Calculated properties

According to r2SCAN+rVV10, HgGe4I8 (space group C2/m) has an electric field gradient (EFG) V_zz at mercury nuclei of -3.56 ×10²¹ V/m², an asymmetry parameter of the electric field gradient at Hg of 0.19, an abs(C_Q) for Hg of 33.3 MHz and a highest Hg NQR frequency of 16.7 MHz. According to HSE06 with spin–orbit coupling, SnPb3Te4 (space group Pm-3m) has a Seebeck coefficient at zero doping and T = 300 K of 6 μV K⁻¹, a Seebeck coefficient at zero doping and T = 600 K of -35 μV K⁻¹ and a Seebeck coefficient at zero doping and T = 900 K of -39 μV K⁻¹. At the r²SCAN level, Mn3As (space group I4/mmm) shows a Mn 3d projected DOS at the Fermi level (states/eV per Mn atom) of 0.52, an As 4s projected DOS at the Fermi level (states/eV per As atom) of 0.046 and an As 4p projected DOS at the Fermi level (states/eV per As atom) of 0.11. According to r2SCAN+U with HSE06's shift, a-Al0.69La0.26Si0.05O1.525 (remark: a learned potential made the glass) has a calculated Tauc bandgap E_g of 5.901 eV and a n(633 nm) of 1.792.